Computed values

At the PBEsol level, Cl at the Σ3 (111)[1-10] symmetric tilt grain boundary in bcc Mo (one solute atom per 0.69 nm²) (remark: the same calculation in r2SCAN missed its lab check) shows an E_seg,min (from a bulk Mo substitutional site, negative if bound) of -1.72 eV.